titanium oxide TiO2 (I4/mmm)
functional: r²SCAN
hull distance: 44 meV per atom
atomisation energy per atom: 6.74 eV atom⁻¹
theoretical density: 3.73 g/cm3
experiment: TiO2 (phase not stated): cohesive energy = 6.45 eV per atom (heats of formation); TiO2 (rutile, P42/mnm): density = 4.25 g/cm³ (synthetic)

FeAsSe (P21)
functional: r2SCAN shifted to the HSE06 gap
refractive index n along [010] at λ = 589 nm: 4.72
RI at 589 nm (53° from the c axis): 4.88
n(589 nm) at 29° from the a axis: 5.48

lanthanum ruthenium platinum germanide LaRuPtGe2 (P4/nmm)
functional: r²SCAN
shear modulus of elasticity: 52.8 GPa
Young's modulus: 141 GPa
Poisson's coefficient ν: 0.33
theoretical density: 10.1 g/cm3
bulk modulus (K): 140 GPa
elastic anisotropy index Aᵁ: 0.09

Zr3C2O (C2/m)
functional: r²SCAN
bulk modulus B_0: 220 GPa

Fe-Rh-Pd-Cu compound FeRhPdCu (F-43m)
functional: r2SCAN + SOC
spin-only magnetisation: 0.96 T

Ti-V compound Ti4V (P-1)
functional: r²SCAN
maximum integrated spin magnetization within an atomic sphere: 1.59 μB

ZrPd9In2 (P4/mmm)
functional: r²SCAN
number of electrons in occupied 5p states per In atom: 1.9
centroid of the occupied In 5p PDOS (E_F = 0): -3.61 eV

LiSCN (Pnma)
functional: r2SCAN + SOC
spin splitting ΔE_VB: 0.00 meV
valence-band spin-splitting constant: 0.00 eV Å
conduction band spin-splitting energy: 0.00 meV
conduction-band spin-splitting coefficient α: 0.00 eV Å

CuCeGeH (P-3m1)
functional: HSE06
magnitude of the largest Ce magnetic moment within atomic spheres: 0.97 μB

Sc-Ag compound Sc2Ag3 (I4/mmm)
functional: r²SCAN
formation enthalpy: -0.26 eV atom⁻¹

Zr2BiP (P63/mmc)
functional: r²SCAN
small-sphere absorption in water over the 400–700 nm range: 12 μm²/μm³
small-sphere absorption in water over the 700–1350 nm range: 5.5 μm²/μm³

C6H4F8N2P4 (P-1)
functional: r2SCAN+rVV10 shifted to the HSE06 gap
n(589 nm) nearly ⊥ ab: 1.67
n(589 nm) at 10° from the a axis: 1.68
principal refractive index at 589 nm (12° from b): 1.75